Simulation summary

With DFT (r2SCAN), we obtain for the (100) surface of CoIrSrSi<sub>2</sub> (space group I-4m2) (4.0 Å film) a workfunction of 3.76 eV.